Computed values

Crystal; Symmetry; Functional; Result
rhombohedral potassium lead chloride (KPbCl₅); R32; r2SCAN+rVV10; volume 28.4 A^3/atom
CrZnSbTe; R3m; DFT-r2SCAN; volume 24.9 A^3/atom
tetragonal cesium manganese gold chloride (Cs₂MnAuCl₆); I4/mmm; r2SCAN+U; volume 29.1 A^3/atom
cubic ScRuPdAl intermetallic; F-43m; DFT-r2SCAN; bulk modulus 167 GPa